La3In4Ga (I4/mcm, No. 140) by optB88-vdW -> energy of formation -0.55 eV per atom
hexagonal cadmium telluride (P6_3mc, No. 186) by LDA (remark: doubtful: it includes the strain energy of another functional's geometry) -> energy of formation -0.35 eV per atom [experimental value: CdTe (β, F-43m): formation enthalpy = -100 kJ/mol]
Li4MnFe3As4O16 (Pm, No. 6) by PBE (remark: not the ground state) -> energy of formation -1.43 eV per atom
HfZrNbN3 (P3m1) by r2SCAN (remark: doubtful: it includes the strain energy of another functional's geometry) -> energy of formation -1.66 eV per atom
Ga3PAsSb (P3m1, No. 156) by MS2 (remark: doubtful: it includes the strain energy of another functional's geometry) -> energy of formation -0.24 eV per atom
Pt3SSe2Te3 (P3m1) by LDA (remark: doubtful: it includes the strain energy of another functional's geometry) -> energy of formation -0.40 eV per atom
SnS2 (I-42d) by MACE-MPA-0 (machine-learned potential) -> energy of formation -0.32 eV per atom [experimental value: SnS2 (berndtite, P-3m1): formation enthalpy = -40 kcal/mol]
HfZrS4 (C2/m), sheet, 1 layer by PET-OMAD-S+D3(BJ) (machine-learned potential) -> energy of formation -1.55 eV per atom
HfZrTiN3 (P3m1, No. 156) by PBE (remark: doubtful: it includes the strain energy of another functional's geometry) -> energy of formation -1.70 eV per atom
CaMg2Bi2 (P-3m1, No. 164) by PBE (remark: doubtful: it includes the strain energy of another functional's geometry) -> energy of formation -0.55 eV per atom
CaSn3Se2S2 (P4/mmm) by MACE-MPA-0+D3(BJ) (machine-learned potential) -> energy of formation -0.93 eV per atom
ordered Al0.5In0.5ScO3 (R3, No. 146) by SCAN (remark: doubtful: it includes the strain energy of another functional's geometry) -> energy of formation -3.22 eV per atom